First-principles data

We ran r²SCAN on PtSiO4 in Cmcm and found that its ρ_calc is 7.34 g/cc, its energy relative to competing phases is 240 meV/atom and its cohesive energy is 5.20 eV per atom. We ran r²SCAN on Hf2TiTaGa2 in P-4m2 and found that its ρ_calc is 10.98 g/cc, its energy relative to competing phases is 64 meV/atom, its cohesive energy is 5.60 eV per atom and its N(E_F) is 0.69 per eV per atom. We ran r²SCAN+U on rubidium ferrite in P42/ncm and found that its ρ_calc is 3.89 g/cc. When RbTiCdAs2 in P4222 is calculated with r²SCAN, the ρ_calc is 4.72 g/cc, the energy relative to competing phases is 58 meV/atom, the cohesive energy is 3.14 eV per atom and the N(E_F) is 0.04 per eV per atom.